* PdSmSi [Pnma]: r2SCAN average Bader volume of Sm 18.0 Å3, average Bader volume of Pd 21.4 Å3, average Bader volume of Si 19.4 Å3